Simulation summary

According to r2SCAN meta-GGA, ordered Hf<sub>0.5</sub>Zr<sub>1.5</sub>C in P-3m1 has a bulk elastic modulus of 124 GPa.
According to r2SCAN meta-GGA, SrNi<sub>2</sub>F<sub>6</sub> in P-31m has a bulk elastic modulus of 80 GPa.
At the r2SCAN meta-GGA level, ordered BeGeAs<sub>1.5</sub>P<sub>0.5</sub> in C2 shows a bulk elastic modulus of 80 GPa.
According to r²SCAN+rVV10, In<sub>5</sub>Bi<sub>3</sub> in I4/mcm (without spin polarization) has a bulk elastic modulus of 48 GPa.
According to r2SCAN meta-GGA, LaMoO<sub>4</sub> in I4<sub>1</sub>/a has a bulk elastic modulus of 119 GPa.
According to r2SCAN meta-GGA, Pr<sub>3</sub>Pd<sub>4</sub>Ge<sub>4</sub> in Immm has a bulk elastic modulus of 105 GPa.
According to r2SCAN meta-GGA, Sc2AsS in I41/amd has a bulk elastic modulus of 97 GPa.
At the r²SCAN+rVV10 level, Y3AlC in Pm-3m shows a bulk elastic modulus of 85 GPa.
According to r²SCAN+rVV10, Ba<sub>2</sub>BiInO<sub>6</sub> in Fm-3m has a bulk elastic modulus of 137 GPa.
According to r2SCAN meta-GGA, Nd5CoTe2 in Pbam has a bulk elastic modulus of 53 GPa.
At the r²SCAN+rVV10 level, K14In4O13 in P21/c shows a bulk elastic modulus of 42 GPa.
At the DFT (PBEsol) level, Ti2S in Pnnm shows a bulk elastic modulus of 163 GPa.